DFT results

| Compound | Symmetry | Theory | Remark | Formation enthalpy [eV/atom] |
|---|---|---|---|---|
| KTlSe3 | Cmc21 | OFR2 | - | -0.57 |
| H2AlCoO4 | Cm | rVV10 | - | -1.80 |
| AlNaSiSe4 | I-4 | DFT-PBEsol | - | -0.75 |
| CdSb2S4 | C2/m | PBEsol+D3(BJ) | doubtful: it includes the strain energy of another functional's geometry | -0.45 |
| MgSr2BaTe4 | P2/m | PBEsol+D3(BJ) | doubtful: it includes the strain energy of another functional's geometry | -1.42 |
| Ag4Pd2Y | I4/mmm | DFT-PBEsol | - | -0.24 |
| ZnSc4P4S | R3m | optB86b-vdW | doubtful: it includes the strain energy of another functional's geometry | -0.95 |
| Ga2Ir3Sr | P6/mmm | AM05 | - | -0.43 |
| Ga2CuMg6 | P-62m | optB88-vdW | doubtful: it includes the strain energy of another functional's geometry | -0.14 |
| Hf3ZrTa4N4 | I4mm | DFT-PBEsol | - | -1.22 |
| ZnSnSe2 | P63mc | DFT (LDA) | - | -0.43 |
| Ca2NiN2 | I4/mmm | DFT-HSE06 | - | -0.76 |
| AlInS3 | R3m | PET-OMat-S+D3(BJ) (machine-learned potential) | - | -0.89 |
| SnSr4As | Cmcm | DFT-r2SCAN | - | -0.81 |
| Ag5ScSi | P4/mmm | rSCAN | doubtful: it includes the strain energy of another functional's geometry | 0.07 |
| BaCa4Cd | P4/mmm | DFT-HSE06 | - | -0.08 |